Computed values

HSE06 on r2SCAN+rVV10 geometries predicts that ZrO₂:Sc (Pca2₁, 12.5% cation-site substitution, 3.12% of O sites vacant for charge balance) ((001) film at 0% biaxial strain, one quasi-random Zr28Sc4O62 cell, uniform polarization reversal with oxygen crossing the cation planes, through Pbcm) (remark: not checked against measurements) has an energy barrier to polarisation reversal, ΔEb of 192.5 meV per formula unit. DFT-PBEsol gives HfO₂:Sr (Pca2₁, 6.25% cation-site substitution, 3.12% of O sites vacant for charge balance) ((001) film at +2% biaxial strain, one quasi-random Hf30Sr2O62 cell, uniform polarization reversal with oxygen crossing the cation planes, through Pbcm) (remark: not checked against measurements) an energy barrier to polarisation reversal, ΔEb of 146.1 meV per formula unit, an E_reversed − E_initial (dopants fixed in place) of 0.0 meV per formula unit and a Ps along c (ΔP/2) of 66.1 μC/cm². DFT-r2SCAN gives polar orthorhombic (Pca21) ZrO2 with Ge on 3.12% of the cation sites and Sn on 3.12% of the cation sites (stress-free, one quasi-random Zr30GeSnO64 cell, uniform polarization reversal with oxygen crossing the cation planes, through Pbcm) (remark: not checked against measurements) an energy barrier to polarisation reversal, ΔEb of 151.5 meV per formula unit, an E_reversed − E_initial (dopants fixed in place) of 1.2 meV per formula unit and a Ps along c (ΔP/2) of 74.8 μC/cm². DFT-PBEsol gives HfO₂:Ba (Pca2₁, 6.25% cation-site substitution, 3.12% of O sites vacant for charge balance) ((111) film at +2% biaxial strain, one quasi-random Hf30Ba2O62 cell, lowest unconstrained path found for polarization reversal in 32 formula units) (remark: not checked against measurements) an energy barrier to polarisation reversal, ΔEb of 46.5 meV per formula unit. DFT (LDA) predicts that wurtzite ZnO alloyed with Be at 25% of the cation sites ((0001) film at +1% biaxial strain, one quasi-random Zn36Be12O48 cell, uniform polarization reversal through the layered hexagonal structure) (remark: not checked against measurements) has an energy barrier to polarisation reversal, ΔEb of 226.5 meV per formula unit, an E_reversed − E_initial (dopants fixed in place) of -2.5 meV per formula unit and a Ps along c (ΔP/2) of 91.2 μC/cm². DFT (LDA) predicts that wurtzite AlN with C on 2.08% of the anion sites and O on 2.08% of the anion sites (stress-free, Al48CN46O cell, uniform polarization reversal through the layered hexagonal structure) (remark: not checked against measurements) has an energy barrier to polarisation reversal, ΔEb of 181.3 meV per formula unit, an E_reversed − E_initial (dopants fixed in place) of 0.0 meV per formula unit and a Ps along c (ΔP/2) of 130.7 μC/cm². DFT (LDA) gives HfO₂:Nd (Pca2₁, 6.25% cation-site substitution, 1.56% of O sites vacant for charge balance) ((001) film at -2% biaxial strain, one quasi-random Hf30Nd2O63 cell, uniform polarization reversal with the polar and spacer layers swapping roles) (remark: not checked against measurements) an energy barrier to polarisation reversal, ΔEb of 63.7 meV per formula unit, an E_reversed − E_initial (dopants fixed in place) of 33.3 meV per formula unit and a Ps along c (ΔP/2) of 55.6 μC/cm². HSE06 on r2SCAN+rVV10 geometries gives wurtzite Zn₀.₆₇Mg₀.₃₃O alloyed with Ca at 8.33% of the cation sites (stress-free, one quasi-random Zn28Mg16Ca4O48 cell, uniform polarization reversal through the layered hexagonal structure) (remark: not checked against measurements) an energy barrier to polarisation reversal, ΔEb of 58.4 meV per formula unit. HSE06 on r2SCAN+rVV10 geometries predicts that polar orthorhombic (Pca21) ZrO₂ ((011) film at +2% biaxial strain, lowest unconstrained path found for polarization reversal in 32 formula units) (remark: not checked against measurements) has an energy barrier to polarisation reversal, ΔEb of 29.0 meV per formula unit. DFT (LDA) gives wurtzite Al₀.₇₅Sc₀.₂₅N:Hf with 6.25% cation-site substitution and 2.08% of cation sites vacant for charge compensation ((0001) film at 0% biaxial strain, one quasi-random Al32Sc12Hf3N48 cell, lowest unconstrained path found for polarization reversal in 48 formula units) (remark: not checked against measurements) an energy barrier to polarisation reversal, ΔEb of 53.4 meV per formula unit. DFT-PBEsol predicts that cation-codoped polar orthorhombic ZrO₂ containing Sc (6.25% of cation sites) and W (3.12% of cation sites) (stress-free, one quasi-random Zr29Sc2WO64 cell, uniform polarization reversal through the tetragonal structure) (remark: not checked against measurements) has an energy barrier to polarisation reversal, ΔEb of 37.1 meV per formula unit, an E_reversed − E_initial (dopants fixed in place) of -1.0 meV per formula unit and a Ps along c (ΔP/2) of 53.9 μC/cm². HSE06 on r2SCAN+rVV10 geometries predicts that Pca21 Hf₀.₅Zr₀.₅O₂ with Se replacing 3.12% of the anions (stress-free, one quasi-random Hf16Zr16O62Se2 cell, uniform polarization reversal with oxygen crossing the cation planes, through Pbcm) (remark: not checked against measurements) has an energy barrier to polarisation reversal, ΔEb of 112.5 meV per formula unit.